Calculated properties

Crystal	Theory	Static dielectric constant ε0	lab value
tetragonal yttrium phosphate	DFT-PBE	9.5	static permittivity = 8.1 (xenotime, natural mineral)